According to HSE06, the (001) surface of TaRh in Pmma (9.6 Å film) has an electronic DOS in a window of about ±0.4 eV centered on the Fermi energy of 0.708 states/eV per atom.

At the r²SCAN level, I_{Te} in tetragonal indium monotelluride (sublattice concentration 1/16) (remark: doubtful) shows a ΔE_sub of 0.33 eV.

According to r²SCAN, the (110) facet of Sc₄TiIr₅ in P4/mmm (film thickness 6.5 Å) has a ⟨dNN⟩ of 2.686 Å, a geometric slab thickness excluding atomic radii of 4.732 Å and a shortest interatomic distance of 2.530 Å.

At the DSH level, H_{O} (3-fold site) in benitoite-type BaSi₄O₉ (sublattice concentration 1/18) shows a calculated largest eigenvalue gap in the neighborhood of the Fermi level of 5.878 eV, a calculated energy gap between occupied and unoccupied states of 2.114 eV, a total spin magnetic moment of the cell of 1 μ_B and a largest atomic spin magnetic moment of 0.075 μ_B.

According to HSE12s, the (0001) facet of Au₂AgZn₄ in R-3m (film thickness 13.8 Å) has an electronic DOS in a window of about ±0.2 eV centered on the Fermi energy of 0.258 states/eV per atom.

At the PET-MAD-S 1.6 (machine-learned potential) level, the (010) surface of IrSn4 in Ccce (17.2 Å film) shows a γ_surf of 0.65 J/m2.

According to LDA, neutral Cᵢ in Zr₄C₃Si in P6₃/mmc (64 atoms per supercell, pure elements as reference) (remark: doubtful: it includes the strain energy of another functional's geometry) has a defect formation enthalpy ΔHf of 1.09 eV.

At the SCAN level, Nb_{Hf} (13-fold site) in Hf₆CoZn₂ in P-62m (16.7% Nb-doped) shows an electronic DOS in a window of about ±0.4 eV centered on the Fermi energy of 1.051 states/eV per atom.

At the HSE06 level, the (11-20) facet of CaNbO₃ in R3c (film thickness 5.6 Å) (remark: doubtful: it includes the strain energy of another functional's geometry) shows a γ_surf of 1.11 J/m2.

According to PBEsol, Zr4AsSe3S2 in C2/m has a cell volume per atom of 22.0 Å^3/atom.

According to rVV10, a neutral W vacancy (site 3 of 3) in Ta2W3S9Se in R3m (45-atom cell, from the pure elements) has a defect formation enthalpy ΔHf of 4.74 eV.

At the DD-r2SCANH level, a neutral O vacancy in Rb3OI in P63/mmc (30-atom cell) shows a largest atomic spin magnetic moment of 0.000 μ_B.

According to SevenNet-0 (machine-learned potential), Se_{P} in Pd₅CdP in P4/mmm (sublattice concentration 1/4) has a ΔE_sub of 1.26 eV.

At the PBEsol level, CrMoFe in Cmmm (remark: doubtful: the cell and its end members may not have kept one structure) shows an E_mix (ref. Cr₂Fe and Mo₂Fe, both Fmmm) of -2.130 meV per atom.

At the MS1 level, Ni_{Cu} in α-copper indium diselenide (10% Ni-doped) (remark: doubtful: the moment doesn't fit the electron count, so bands are partly filled on this k-mesh) shows a total spin magnetic moment of the cell of 1.25 μ_B and a largest atomic spin magnetic moment of 0.977 μ_B.

At the vdW-DF2 level, neutral V_{Pt} in Pt₃Ag₅ in R-3m (32 atoms/cell) shows an electronic DOS in a window of about ±0.4 eV centered on the Fermi energy of 0.432 states/eV per atom.

According to r2SCANh, Sr₂In₃GaO₈ in R-3m has a calculated VBM–CBM gap of 3.12 eV.

At the HSE06 level, NbMoS₂Se₂ in P-1 shows an electronic DOS in a window of about ±0.4 eV centered on the Fermi energy of 0.362 states/eV per atom.

At the rMS-RPBEl level, neutral V_{Mo} (site 3 of 3) in a sheet of NbMo₃S₈ (36 atoms/cell) shows a work function of 5.78 eV.

At the r²SCAN level, neutral Cᵢ in MgLa₂Au₃Ga₄ in P-4m2 (30 atoms/cell) shows an electronic DOS in a window of about ±0.4 eV centered on the Fermi energy of 0.411 states/eV per atom.

According to v2-sregTM, a film with its surfaces parallel to the (110) planes of Hf₂NbGa (thickness of about 7 Å, with substitution of the outermost Ga by Al) has a work function of 4.54 eV.

At the Stillinger-Weber (force field) level, Zn4STe3 in I-42m shows a cell volume per atom of 26.1 Å^3/atom.

At the r2SCAN+SOC level, Ti4InGeN2 in P-6m2 (remark: doubtful: it includes the strain energy of another functional's geometry) shows an E_f of -1.26 eV per atom.

At the HSE06 level, Al_{In} (4-fold site) in Ba₂In₂O₅ (barium indate) in Ima2 (sublattice concentration 1/8) (remark: doubtful: it includes the strain energy of another functional's geometry) shows a ΔE_sub of -4.02 eV.